Task: estimate the hybrid DFT (HSE06) result for monoclinic Cs2Sr3Br8 (C2/m).
Answer: calculated Eg^dir 5.79 eV and calculated Eg^SOC 5.61 eV

Task: estimate the hybrid DFT (HSE06) result for cubic Cs2PuI6 (Fm-3m).
Answer: calculated Eg^dir 1.39 eV